Calculated properties

Within HSE, UIr6Ge6 (P6/mmm) (remark: not the ground state) is found to have a calculated band gap of 0.00 eV.
Within r²SCAN, Ag2AlBiO4 (P2/m) is found to have an electron effective mass of 0.67 m0.